Simulation summary

Within DFT-r2SCAN, SrGeP2 (I-42d) is found to have an electrons per atom (filled shells, Ge 4s) of 1.2, a band centre from the valence band top (filled shells, Ge 4s) of -10.38 eV, an electrons per atom (filled shells, Ge 4p) of 2.5, an electrons per atom (filled shells, P 3p) of 4.1 and a band centre from the valence band top (filled shells, P 3p) of -2.77 eV.
tetragonal Ni2SrAsP (I4mm) was studied in DFT-r2SCAN, where its electrons per atom (filled shells, P 3p) equals 4.1 and its band centre from the Fermi level (filled shells, P 3p) equals -4.17 eV.
monoclinic Ga3Mn4Mo2C3 (C2/c) was studied in DFT-r2SCAN, where its electrons per atom (filled shells, Mo 4d) equals 5.2, its band centre from the Fermi level (filled shells, Mo 4d) equals -3.58 eV, its electrons per atom (filled shells, Mn 3d) equals 5.5, its band centre from the Fermi level (filled shells, Mn 3d) equals -3.02 eV, its electrons per atom (filled shells, Ga 4s) equals 1.2 and its band centre from the Fermi level (filled shells, Ga 4s) equals -6.82 eV.
cubic V6GeSb (Pm-3) was studied in DFT-r2SCAN, where its electrons per atom (filled shells, V 3d) equals 4.1, its band centre from the Fermi level (filled shells, V 3d) equals -1.38 eV, its electrons per atom (filled shells, Ge 4s) equals 1.3, its band centre from the Fermi level (filled shells, Ge 4s) equals -9.47 eV, its electrons per atom (filled shells, Ge 4p) equals 3.3 and its band centre from the Fermi level (filled shells, Ge 4p) equals -3.41 eV.